In2PAs (P-4m2), +1.6% biaxial strain in the (110) plane, other dimensions held; PBEsol; lowest zone-center optical phonon frequency (negative if imaginary): 58.77 cm⁻¹
NiAg (R-3m), +0.5% uniaxial strain along [0001]; PBEsol; lowest zone-center optical phonon frequency (negative if imaginary): 111.4 cm⁻¹
K2AgNiF6 (Fm-3m); SevenNet-0 (machine-learned potential); lowest zone-center optical phonon frequency (negative if imaginary): -57.70 cm⁻¹
Zn2Cd3S4Te (I-4m2); PBEsol; lowest zone-center optical phonon frequency (negative if imaginary): 25.10 cm⁻¹
hexagonal ZnS; PBEsol; lowest zone-center optical phonon frequency (negative if imaginary): 65.11 cm⁻¹; one-third of the trace of the high-frequency dielectric tensor: 5.991 [experiment: ZnS (phase not stated): electronic permittivity 5.13 (square of refractive index)]
TiSiC2 (P3m1); PBEsol; lowest zone-center optical phonon frequency (negative if imaginary): 91.58 cm⁻¹; one-third of the trace of the high-frequency dielectric tensor: 12.87; polarization-averaged long-wavelength refractive index: 3.587
K3Au3Sb2 (R-3m), +0.75% uniaxial strain along [0001]; PBE; lowest zone-center optical phonon frequency (negative if imaginary): 27.76 cm⁻¹
CdSnO3 (R32); MACE-MPA-0 (machine-learned potential); lowest zone-center optical phonon frequency (negative if imaginary): 75.04 cm⁻¹